Relaxed structures from a DFT study of Si on Ga's site at the P core of the perfect 60° dislocation in GaP (F-43m)

They can include metastable forms and reference structures, such as a clean host or a free molecule. Learned potentials proposed many of the starting structures, and made any amorphous part.

The defect in the dipole's cell (Ga287P288Si, net moment 1 μB), relaxed in r2SCAN:
576
Lattice="18.2202 -18.9769 -0.8794 21.7806 18.9769 0.4988 0 0 15.4207" pbc="T T T"
P 23.844 -0.409 -0.218
P 22.117 -3.562 0.004
Ga 17.627 -2.763 -0.015
Ga 24.336 -2.75 0.008
P 20.065 -6.72 0.145
Ga 22.284 -5.929 0.127
P 15.474 -3.609 0.066
P 19.852 -16.203 0.188
Ga 15.497 -15.42 0.241
Ga 22.137 -15.405 0.19
P 22.296 -13.034 0.218
Ga 24.569 -12.273 0.237
Ga 17.861 -12.25 0.244
P 17.903 -9.887 0.245
P 24.621 -9.877 0.215
Ga 20.12 -9.087 0.204
P 26.88 -6.645 0.191
Ga 15.642 -5.96 0.201
P 29.172 -3.288 0.168
P 10.699 -0.794 0.25
P 15.647 -13.059 0.301
Ga 26.876 -9.067 0.255
Ga 29.135 -5.746 0.253
Ga 13.524 -9.141 0.358
P 13.478 -6.807 0.359
Si 11.165 -2.987 0.356
P 11.326 -9.906 0.479
Ga 31.637 -2.627 0.454
Ga 9.125 -6.164 0.575
P 38.907 -0.417 0.624
Ga 34.578 0.413 0.639
P 6.893 -6.771 0.689
P 9.143 -3.847 0.681
P 32.279 -0.315 0.663
Ga 4.984 -2.739 0.839
P 35.06 2.753 0.798
Ga 33.111 6.754 0.922
P 5.524 -0.417 1.031
Ga 7.855 0.306 1.049
Ga 1.179 0.428 1.005
Ga 30.892 3.798 0.967
P 30.887 6.1 1.026
P 8.482 2.633 1.11
Ga 28.672 9.883 1.125
P 28.73 3.022 1.167
Ga 10.906 3.328 1.248
P 10.878 5.777 1.218
Ga 26.494 6.821 1.219
P 13.132 9.085 1.235
P 26.462 9.148 1.226
P 24.337 5.951 1.317
Ga 13.126 6.661 1.288
P 19.875 9.08 1.333
Ga 15.39 9.877 1.304
Ga 22.092 9.886 1.31
P 15.454 12.268 1.304
P 22.149 12.25 1.335
Ga 17.725 13.036 1.347
Ga 24.363 13.073 1.298
P 15.624 2.731 1.422
Ga 17.843 3.547 1.447
Ga 24.471 3.596 1.378
P 17.694 5.916 1.365
Ga 19.914 6.713 1.363
P 17.926 15.403 1.402
P 24.541 15.431 1.372
Ga 20.21 16.217 1.413
P 13.874 -0.499 1.523
P 22.316 2.755 1.463
Ga 16.031 0.38 1.603
P 20.523 -0.419 1.685
P 27.158 -0.339 1.703
Ga 22.695 0.407 1.671
P 18.753 -3.57 1.936
Ga 20.945 -2.765 1.903
Ga 29.089 0.847 1.885
P 25.572 -3.508 1.979
Ga 14.352 -2.796 1.957
Ga 27.831 -2.642 2.023
Ga 18.782 -15.402 2.124
Ga 21.189 -12.241 2.147
P 21.24 -9.87 2.134
Ga 23.482 -9.085 2.133
P 16.744 -6.741 2.131
P 23.446 -6.705 2.07
Ga 18.936 -5.93 2.065
Ga 25.684 -5.889 2.095
P 16.54 -16.228 2.156
P 18.949 -13.038 2.164
Ga 14.59 -12.248 2.244
P 27.997 -9.913 2.201
Ga 16.806 -9.097 2.177
P 30.267 -6.612 2.211
P 12.227 -3.69 2.217
P 14.611 -9.905 2.273
Ga 12.36 -6.046 2.279
Ga 32.559 -5.883 2.346
Ga 10.224 -9.174 2.429
P 32.724 -3.499 2.39
P 10.198 -6.862 2.489
Ga 35.071 -2.752 2.454
Ga 5.848 -5.965 2.644
P 35.597 -0.419 2.558
Ga 37.873 0.403 2.559
Ga 31.359 0.667 2.63
P 5.956 -3.624 2.728
Ga 8.162 -2.946 2.68
Ga 34.086 3.629 2.747
P 34.169 5.962 2.829
P 2.217 -0.391 2.926
P 31.887 2.948 2.862
P 8.774 -0.686 2.997
Ga 4.502 0.423 2.962
P 5.008 2.759 2.995
Ga 7.357 3.481 3.035
Ga 29.794 6.83 2.978
P 29.77 9.143 3.031
Ga 27.653 3.774 3.109
P 7.463 5.877 3.052
P 27.595 6.088 3.133
Ga 9.747 6.633 3.126
Ga 12.009 9.932 3.142
P 12.175 2.621 3.211
P 14.304 5.892 3.239
Ga 23.231 6.737 3.248
P 16.521 9.081 3.241
P 23.187 9.095 3.231
Ga 25.378 9.921 3.168
P 25.417 12.263 3.208
Ga 12.635 0.26 3.346
P 25.574 2.802 3.312
Ga 14.415 3.505 3.31
P 21.038 5.924 3.295
Ga 16.545 6.7 3.28
Ga 18.762 9.87 3.26
P 18.828 12.24 3.273
Ga 21.068 13.046 3.271
P 21.269 15.409 3.331
Ga 23.513 16.247 3.315
P 19.002 2.752 3.399
Ga 21.193 3.562 3.376
P 17.192 -0.42 3.577
P 23.844 -0.409 3.638
Ga 19.371 0.398 3.575
Ga 25.987 0.47 3.584
Ga 17.604 -2.763 3.834
P 15.443 -3.602 3.914
P 22.116 -3.562 3.86
Ga 24.336 -2.75 3.864
P 19.853 -16.204 4.044
Ga 22.138 -15.405 4.047
P 20.063 -6.719 4.001
P 26.88 -6.644 4.047
Ga 22.283 -5.929 3.982
P 29.172 -3.287 4.024
Ga 15.497 -15.42 4.097
P 22.297 -13.034 4.074
Ga 24.569 -12.272 4.093
Ga 17.861 -12.248 4.099
P 17.903 -9.885 4.101
P 24.621 -9.877 4.071
Ga 20.119 -9.086 4.059
Ga 26.876 -9.066 4.11
Ga 15.632 -5.952 4.053
Ga 29.136 -5.745 4.108
P 10.669 -0.644 4.125
P 15.647 -13.058 4.157
Ga 13.516 -9.114 4.206
P 13.459 -6.774 4.202
Ga 11.169 -2.908 4.234
P 11.325 -9.901 4.335
Ga 31.638 -2.627 4.309
Ga 9.101 -6.137 4.444
P 6.882 -6.784 4.548
P 38.909 -0.416 4.479
P 32.28 -0.315 4.518
Ga 34.578 0.413 4.495
P 9.097 -3.846 4.558
Ga 4.998 -2.742 4.689
P 35.061 2.754 4.654
Ga 30.892 3.8 4.822
Ga 33.112 6.759 4.777
P 5.528 -0.423 4.888
Ga 7.866 0.31 4.905
Ga 1.182 0.428 4.86
P 30.888 6.102 4.881
P 8.488 2.637 4.966
P 28.73 3.023 5.022
Ga 28.664 9.876 4.982
Ga 10.911 3.33 5.098
P 10.88 5.781 5.073
Ga 13.127 6.666 5.144
Ga 26.491 6.817 5.075
P 13.133 9.089 5.091
P 26.456 9.142 5.082
Ga 24.47 3.594 5.234
P 17.696 5.918 5.221
P 24.334 5.948 5.172
Ga 19.915 6.715 5.218
P 19.876 9.081 5.188
Ga 15.391 9.88 5.16
Ga 22.093 9.887 5.165
P 15.455 12.27 5.16
P 22.151 12.25 5.189
Ga 17.726 13.037 5.203
Ga 24.365 13.073 5.152
P 24.549 15.43 5.222
P 15.625 2.735 5.276
P 22.314 2.754 5.319
Ga 17.843 3.549 5.303
P 17.927 15.404 5.257
Ga 20.211 16.217 5.268
P 13.868 -0.499 5.369
P 20.522 -0.419 5.541
Ga 16.019 0.381 5.46
Ga 22.693 0.406 5.526
P 27.158 -0.338 5.558
Ga 29.089 0.848 5.738
P 18.742 -3.568 5.786
P 25.571 -3.508 5.835
Ga 14.347 -2.8 5.835
Ga 20.936 -2.766 5.755
P 23.445 -6.705 5.926
Ga 18.93 -5.928 5.918
Ga 27.83 -2.642 5.878
P 16.541 -16.228 6.011
Ga 18.783 -15.403 5.98
P 18.949 -13.038 6.02
Ga 21.189 -12.241 6.002
P 21.24 -9.87 5.99
Ga 16.802 -9.092 6.031
Ga 23.481 -9.086 5.989
P 16.737 -6.737 5.983
Ga 25.683 -5.889 5.951
Ga 14.587 -12.239 6.095
P 14.605 -9.892 6.121
P 27.997 -9.912 6.057
P 30.268 -6.611 6.067
P 12.257 -3.708 6.128
Ga 12.366 -6.029 6.155
Ga 32.56 -5.882 6.202
P 32.725 -3.499 6.245
Ga 10.222 -9.165 6.285
P 10.2 -6.857 6.34
Ga 35.072 -2.752 6.31
P 35.598 -0.419 6.414
Ga 37.875 0.403 6.415
Ga 5.841 -5.966 6.5
Ga 8.143 -2.963 6.53
Ga 31.359 0.668 6.484
P 5.936 -3.627 6.596
Ga 34.086 3.631 6.602
P 31.888 2.949 6.716
P 34.169 5.964 6.683
P 2.217 -0.393 6.781
Ga 4.503 0.418 6.815
Ga 29.794 6.83 6.834
P 8.765 -0.699 6.854
P 5.011 2.756 6.85
Ga 7.36 3.481 6.888
P 7.465 5.877 6.907
P 29.77 9.143 6.886
Ga 27.652 3.773 6.965
P 27.594 6.087 6.988
Ga 9.749 6.635 6.98
Ga 12.009 9.933 6.998
Ga 25.375 9.918 7.024
P 12.173 2.62 7.062
P 14.304 5.892 7.093
Ga 16.545 6.7 7.135
Ga 23.23 6.736 7.103
P 16.521 9.081 7.096
P 23.184 9.093 7.086
Ga 18.762 9.87 7.115
P 18.829 12.24 7.128
P 25.411 12.26 7.065
Ga 21.069 13.045 7.125
Ga 12.619 0.254 7.183
P 25.574 2.801 7.168
Ga 14.411 3.504 7.163
Ga 21.192 3.562 7.232
P 21.037 5.923 7.151
P 21.272 15.409 7.184
Ga 23.519 16.245 7.166
P 19.002 2.752 7.255
P 17.191 -0.421 7.431
Ga 19.368 0.398 7.431
Ga 25.986 0.469 7.44
P 23.842 -0.409 7.493
P 22.11 -3.561 7.714
Ga 17.615 -2.762 7.699
Ga 24.331 -2.751 7.718
Ga 22.28 -5.928 7.837
P 15.463 -3.602 7.781
P 19.854 -16.205 7.899
Ga 22.139 -15.408 7.9
P 22.297 -13.036 7.929
Ga 24.57 -12.275 7.949
P 24.621 -9.878 7.926
Ga 20.116 -9.084 7.914
P 20.06 -6.717 7.855
P 26.88 -6.645 7.902
Ga 15.631 -5.95 7.912
P 29.172 -3.288 7.879
Ga 15.496 -15.416 7.95
P 15.644 -13.053 8.009
Ga 17.859 -12.246 7.953
P 17.899 -9.883 7.955
Ga 26.876 -9.068 7.966
Ga 29.135 -5.746 7.964
P 10.663 -0.655 7.979
Ga 13.518 -9.119 8.067
P 13.464 -6.787 8.067
Ga 11.185 -2.922 8.092
P 11.325 -9.901 8.189
Ga 31.638 -2.627 8.164
Ga 9.102 -6.136 8.292
P 38.91 -0.417 8.335
Ga 34.578 0.414 8.349
P 6.881 -6.785 8.401
P 9.101 -3.847 8.408
P 32.279 -0.314 8.373
Ga 4.983 -2.744 8.549
P 35.06 2.754 8.508
Ga 33.111 6.759 8.631
P 5.525 -0.426 8.745
Ga 1.183 0.426 8.715
Ga 30.892 3.799 8.677
P 30.888 6.101 8.736
Ga 7.865 0.307 8.754
P 8.488 2.635 8.821
Ga 28.663 9.876 8.835
P 28.73 3.023 8.877
Ga 10.909 3.328 8.949
P 10.88 5.779 8.928
Ga 26.491 6.816 8.93
P 13.133 9.088 8.946
P 26.455 9.14 8.937
P 24.334 5.947 9.028
Ga 13.126 6.665 8.998
P 19.875 9.08 9.044
Ga 15.391 9.879 9.015
Ga 22.091 9.886 9.021
P 22.148 12.249 9.045
P 15.455 12.269 9.015
Ga 24.361 13.072 9.008
P 15.622 2.732 9.13
Ga 24.469 3.593 9.089
P 17.694 5.916 9.076
Ga 19.913 6.713 9.073
Ga 17.727 13.036 9.058
P 17.93 15.404 9.112
P 24.538 15.428 9.082
Ga 20.215 16.216 9.123
P 13.864 -0.507 9.216
P 22.313 2.753 9.174
Ga 17.84 3.546 9.158
Ga 16.014 0.377 9.311
P 20.521 -0.42 9.396
P 27.157 -0.338 9.413
Ga 22.692 0.405 9.382
Ga 20.938 -2.767 9.615
Ga 29.089 0.848 9.594
P 18.745 -3.569 9.651
P 25.571 -3.508 9.688
Ga 14.345 -2.804 9.692
Ga 27.83 -2.642 9.732
Ga 18.782 -15.402 9.833
P 21.239 -9.87 9.843
Ga 23.481 -9.085 9.842
P 16.738 -6.737 9.841
P 23.444 -6.705 9.779
Ga 18.931 -5.929 9.776
Ga 25.683 -5.889 9.805
P 16.54 -16.227 9.864
P 18.949 -13.038 9.873
Ga 21.188 -12.241 9.855
P 27.997 -9.916 9.913
Ga 16.802 -9.092 9.888
P 30.267 -6.613 9.922
Ga 14.588 -12.242 9.953
P 14.606 -9.897 9.981
Ga 12.365 -6.03 10.012
P 12.254 -3.709 10.011
Ga 10.222 -9.168 10.138
Ga 32.56 -5.883 10.057
P 32.724 -3.5 10.1
P 10.2 -6.86 10.191
Ga 35.072 -2.752 10.164
P 35.597 -0.419 10.268
Ga 37.873 0.404 10.268
Ga 31.359 0.668 10.339
Ga 5.84 -5.968 10.351
Ga 8.143 -2.97 10.368
P 5.935 -3.629 10.451
Ga 34.086 3.629 10.456
P 34.169 5.963 10.537
P 2.218 -0.394 10.639
P 31.887 2.948 10.571
P 8.767 -0.706 10.705
Ga 4.505 0.416 10.671
P 5.01 2.754 10.707
Ga 7.359 3.475 10.743
Ga 29.794 6.829 10.688
P 29.769 9.141 10.74
Ga 27.653 3.773 10.82
P 7.465 5.872 10.765
P 27.594 6.086 10.843
Ga 9.749 6.628 10.836
P 12.171 2.616 10.916
P 14.302 5.889 10.949
P 23.183 9.092 10.942
Ga 12.009 9.93 10.854
Ga 25.374 9.917 10.878
P 25.411 12.259 10.92
Ga 12.617 0.252 11.025
P 25.574 2.801 11.023
Ga 14.41 3.501 11.017
P 21.036 5.922 11.006
Ga 16.543 6.698 10.99
Ga 23.229 6.735 10.958
P 16.52 9.079 10.951
Ga 18.761 9.869 10.971
P 18.828 12.239 10.984
Ga 21.068 13.044 10.982
P 21.27 15.408 11.043
Ga 23.516 16.245 11.027
P 18.999 2.749 11.11
Ga 21.19 3.56 11.087
P 17.187 -0.425 11.285
P 23.844 -0.41 11.348
Ga 19.366 0.395 11.286
Ga 25.987 0.469 11.295
P 15.446 -3.605 11.649
P 22.117 -3.562 11.569
Ga 17.606 -2.765 11.561
Ga 24.336 -2.751 11.573
P 20.064 -6.72 11.71
Ga 22.283 -5.929 11.692
P 29.172 -3.288 11.733
P 19.852 -16.204 11.753
Ga 15.497 -15.42 11.805
Ga 22.137 -15.405 11.754
P 22.296 -13.034 11.783
Ga 24.569 -12.273 11.802
Ga 17.86 -12.249 11.808
P 17.902 -9.886 11.809
P 24.62 -9.877 11.78
Ga 20.118 -9.086 11.768
Ga 26.876 -9.067 11.82
P 26.88 -6.645 11.757
Ga 15.634 -5.953 11.771
Ga 29.135 -5.746 11.818
P 10.661 -0.645 11.837
P 15.647 -13.058 11.864
Ga 13.518 -9.123 11.925
P 13.464 -6.786 11.926
P 11.326 -9.906 12.041
Ga 11.17 -2.911 11.952
Ga 31.638 -2.627 12.019
Ga 9.101 -6.144 12.14
P 38.907 -0.416 12.189
P 32.279 -0.315 12.228
Ga 34.578 0.413 12.204
P 6.881 -6.787 12.254
P 9.096 -3.852 12.255
Ga 4.991 -2.746 12.406
P 35.06 2.754 12.363
Ga 30.892 3.799 12.532
Ga 33.112 6.755 12.486
P 5.528 -0.428 12.605
Ga 7.874 0.292 12.607
Ga 1.179 0.428 12.569
P 30.888 6.1 12.591
P 8.485 2.623 12.68
P 28.73 3.022 12.732
Ga 28.663 9.873 12.689
Ga 10.903 3.31 12.805
P 10.879 5.768 12.786
Ga 26.491 6.815 12.784
P 13.132 9.083 12.802
P 26.455 9.14 12.792
Ga 24.47 3.593 12.944
P 17.692 5.912 12.931
P 24.334 5.947 12.883
Ga 13.124 6.659 12.854
Ga 19.912 6.711 12.929
P 19.874 9.078 12.899
Ga 15.389 9.876 12.87
Ga 22.091 9.885 12.876
P 22.149 12.248 12.901
P 15.454 12.267 12.87
Ga 17.725 13.035 12.913
Ga 24.362 13.071 12.863
P 24.544 15.428 12.941
P 15.618 2.725 12.986
P 22.314 2.753 13.029
Ga 17.837 3.543 13.014
P 17.927 15.403 12.968
Ga 20.21 16.217 12.978
P 13.856 -0.509 13.076
P 20.523 -0.42 13.25
Ga 16.014 0.371 13.167
Ga 22.694 0.405 13.236
P 27.158 -0.339 13.268
Ga 29.089 0.848 13.45
P 18.756 -3.572 13.501
P 25.572 -3.508 13.544
Ga 20.946 -2.767 13.467
P 23.446 -6.705 13.635
Ga 18.936 -5.932 13.63
Ga 14.343 -2.793 13.568
Ga 27.831 -2.642 13.588
P 16.54 -16.228 13.72
Ga 18.782 -15.402 13.689
P 18.949 -13.038 13.729
Ga 21.189 -12.241 13.711
P 21.24 -9.87 13.699
Ga 16.806 -9.098 13.742
Ga 23.481 -9.085 13.698
P 16.745 -6.743 13.694
Ga 25.684 -5.889 13.66
Ga 14.59 -12.249 13.806
P 14.611 -9.905 13.834
P 27.996 -9.915 13.767
P 30.267 -6.613 13.777
Ga 12.367 -6.069 13.879
Ga 32.559 -5.883 13.912
P 12.224 -3.728 13.9
Ga 10.222 -9.184 13.991
P 10.199 -6.875 14.039
P 32.723 -3.5 13.955
Ga 35.071 -2.752 14.019
P 35.597 -0.419 14.124
Ga 37.873 0.404 14.124
Ga 5.841 -5.974 14.204
Ga 8.142 -2.981 14.211
Ga 31.359 0.667 14.195
P 5.939 -3.635 14.314
Ga 34.086 3.628 14.312
P 31.887 2.948 14.427
P 34.169 5.962 14.393
P 2.213 -0.392 14.493
Ga 4.497 0.423 14.521
Ga 29.793 6.826 14.544
P 8.767 -0.731 14.581
P 5.007 2.759 14.56
Ga 7.356 3.479 14.596
P 7.463 5.875 14.617
P 29.768 9.139 14.595
Ga 27.652 3.772 14.675
P 27.594 6.086 14.698
Ga 9.747 6.63 14.688
Ga 12.008 9.931 14.708
Ga 25.376 9.917 14.734
P 12.155 2.584 14.784
P 14.296 5.876 14.804
Ga 16.539 6.691 14.845
Ga 23.23 6.736 14.813
P 16.517 9.074 14.806
P 23.185 9.093 14.797
Ga 18.759 9.866 14.826
P 18.827 12.237 14.839
P 25.411 12.259 14.776
Ga 21.067 13.044 14.837
Ga 12.652 0.231 14.921
P 25.574 2.801 14.878
Ga 14.403 3.483 14.876
Ga 21.192 3.561 14.942
P 21.037 5.923 14.861
P 21.268 15.408 14.897
Ga 23.512 16.246 14.88
P 19.002 2.75 14.964
P 17.194 -0.424 15.139
Ga 19.371 0.397 15.14
Ga 25.987 0.469 15.15
